{"formula": "α-cristobalite SiO2(101) with 4.9 single silanols per nm²", "case": "band of the C-H stretch of CH bonded to two C and Hf (5 modes per cell) at the reacting site after the step O-Hf(C5H5)(NMe2)2* → O-HfH(C5H5)(NMe2)* + MeN=CH2 (earlier: HfCp(NMe2)3 binds at O-H and loses NMe2 as HNMe2), 1.6 nm² cell", "xc": "r²SCAN+rVV10", "remark": "such values missed their lab check in r2SCAN+rVV10; the product may have lower forms", "lowest harmonic frequency in the band [cm⁻¹]": 3205, "max. harmonic freq. in the band [cm⁻¹]": 3242}
{"formula": "(0001)-oriented β-Si₃N₄ with 6.0 NH₂ and 6.0 NH surface species per nm²", "case": "band of the antisymmetric C-H stretch of CH3 bonded to C (4 modes per cell) at the reacting site after the step N-H* + Hf(MeCp)2Me(OMe) → N-Hf(MeCp)2(OMe)* + CH4, 1.5 nm² supercell", "xc": "r²SCAN+rVV10", "remark": "such values missed their lab check in r2SCAN+rVV10; the product may have lower forms", "lowest harmonic frequency in the band [cm⁻¹]": 3061, "max. harmonic freq. in the band [cm⁻¹]": 3110, "harmonic wavenumber ν̃ probed by a surface-normal electric field [cm⁻¹]": 3099, "band position (harmonic, electric vector parallel to the surface) [cm⁻¹]": 3084}
{"formula": "(-111) facet of monoclinic HfO₂ hydroxylated to 2.3 terminal and 2.3 bridging OH sites per nm²", "case": "band of the bend of OH bonded to two Hf (the higher in wavenumber of 2 such; 2 modes per cell) at the reacting site before the step O-H* + MoO2Cl2 → O-MoO2Cl* + HCl, 1.3 nm² supercell", "xc": "r²SCAN+rVV10", "remark": "such values missed their lab check in r2SCAN+rVV10", "lowest harmonic frequency in the band [cm⁻¹]": 1081, "max. harmonic freq. in the band [cm⁻¹]": 1089}
{"formula": "H/Si(110) (H-capped everywhere but the reacting site)", "case": "band of the Si-H stretch of SiH2 bonded to Ge and Si (2 modes per cell) at the reacting site after the step Si2H6(g) → Si2H5* + H* (at two bonded surface atoms (bare Ge and bare Ge)), 1.3 nm² supercell", "xc": "r²SCAN+rVV10", "remark": "the product may have lower forms", "lowest harmonic frequency in the band [cm⁻¹]": 2163, "max. harmonic freq. in the band [cm⁻¹]": 2185, "harmonic wavenumber ν̃ probed by a surface-normal electric field [cm⁻¹]": 2168, "band position (harmonic, electric vector parallel to the surface) [cm⁻¹]": 2176}
{"formula": "AlN(0001) with three NH₂ and one NH₃ per four surface Al atoms (one adsorbate on each)", "case": "band of the umbrella of NH3 bonded to Al (3 modes per cell), 1.0 nm² supercell", "xc": "r²SCAN+rVV10", "remark": "the slab has an unscreened polarization field", "lowest harmonic frequency in the band [cm⁻¹]": 1268, "max. harmonic freq. in the band [cm⁻¹]": 1274, "harmonic wavenumber ν̃ probed by a surface-normal electric field [cm⁻¹]": 1274, "band position (harmonic, electric vector parallel to the surface) [cm⁻¹]": 1269}
{"formula": "hydroxylated (0001) surface of α-Al₂O₃ at a bridging OH coverage of 15.3 nm⁻²", "case": "band of the antisymmetric Mo-F stretch of F bonded to Mo (4 modes per cell) at the reacting site before the step O-MoF5* + H2O → O-MoF4(OH)* + HF (earlier: MoF6 binds at O-H and loses F as HF), 1.4 nm² supercell", "xc": "r²SCAN+rVV10", "remark": "such values missed their lab check in r2SCAN+rVV10; less sure, as it couples to atoms that were held", "lowest harmonic frequency in the band [cm⁻¹]": 567, "max. harmonic freq. in the band [cm⁻¹]": 628, "harmonic wavenumber ν̃ probed by a surface-normal electric field [cm⁻¹]": 601, "band position (harmonic, electric vector parallel to the surface) [cm⁻¹]": 617}
{"formula": "bare Ge(001)-2×1", "case": "band of the antisymmetric deformation of SiH3 bonded to Si (2 modes per cell) at the reacting site after the step Si2H6(g) → Si2H5* + H* (at neighbouring atoms of two dimers in one row (bare Ge and bare Ge)), 2.6 nm² supercell", "xc": "r²SCAN+rVV10", "remark": "the product may have lower forms", "lowest harmonic frequency in the band [cm⁻¹]": 927, "max. harmonic freq. in the band [cm⁻¹]": 931}